[HSE06] Zn2Ge2P3Sb (C2), -2.4% uniaxial strain along [010]: lowest optical phonon at the zone centre (negative if imaginary) = 81.26 cm⁻¹
[r2SCAN+D3(BJ)] TiSn2Se6 (No. 12), -1.2% axial strain in the [010] direction: lowest optical phonon at the zone centre (negative if imaginary) = -113.7 cm⁻¹